crystal; symmetry; system; theory; result
AuGaSe2; P-4m2; on the lattice of AgGaSe2; DFT (r2SCAN); "avg. NN distance rNN 2.497 angstrom; avg. NN distance at the Au site (4 neighbors) 2.619 angstrom"
AgCuY2O4; P-6m2; -; B3PW91; calculated electronic band gap 3.83 eV
Pb2SnS3; Pmmn; +0.5% biaxial strain in the (001) plane; DFT (r2SCAN); average volume per atom 26.8 A^3/atom
Sn3Ge2Si7; Cm; uniaxial [001] strain of +2.4%; DFT (r2SCAN); "D(E) averaged from about 0.4 eV below to about 0.4 eV above EF 0.099 states/eV per atom; strain energy 4.052 meV per atom; uniaxial stress σ (positive in tension) 2.253 GPa"